Task: estimate the r2SCAN meta-GGA result for Cu.
Answer: density of electronic states g(E) within roughly 0.2 eV on either side of the Fermi level 0.285 states/eV per atom and average band velocity magnitude at E$_{F}$ 11.41 10⁵ m/s